Computed values

Compound & Symmetry & Functional & Remark & Mass density [g/cc] \\
\hline
rhombohedral In$_{4}$Br$_{7}$ & R$\bar{3}$m, no. 166 & r2SCAN+rVV10 & - & 4.50 \\
orthorhombic BiNiZr & Pmma, no. 51 & r2SCAN+rVV10 & elastically unstable & 8.99 \\
monoclinic Mn$_{7}$BiO$_{12}$ & Cm, no. 8 & r2SCAN+U & - & 6.20 \\
cubic V$_{4}$InSe$_{8}$ & F$\bar{4}$3m, no. 216 & r²SCAN & - & 5.44 \\
monoclinic YSeO$_{3}$F & P2$_{1}$/m, no. 11 & r²SCAN & elastically unstable & 3.88 \\
monoclinic InNF & C2/m, no. 12 & r2SCAN+rVV10 & elastically unstable & 3.93 \\
CaV4O8 & C2/m & r2SCAN+U & - & 3.74 \\
orthorhombic IrNi$_{3}$ & Imm2, no. 44 & r²SCAN & - & 13.1 \\
monoclinic RbH$_{5}$P$_{2}$O$_{8}$ & C2/c, no. 15 & r²SCAN & - & 2.49 \\
tetragonal Bi$_{4}$Pd$_{3}$RhBa$_{2}$ & P$\bar{4}$m2, no. 115 & r2SCAN+rVV10 & - & 9.87 \\
monoclinic IrBa$_{2}$F$_{8}$ & C2/m, no. 12 & r²SCAN & - & 5.16 \\
tetragonal TaSnBa$_{2}$O$_{6}$ & I4/m, no. 87 & r²SCAN & - & 7.46 \\